Calculated properties

Mg2HgZn2Se5 (space group I-4m2, tetragonal), under an applied pressure of 1.5 GPa by DFT-r2SCAN => V/N 24.8 Å³/atom
Mg2Pd3Sb (space group P-3m1) by DFT-HSE06 => N(E) within ~0.2 eV of E_F 0.289 states/eV per atom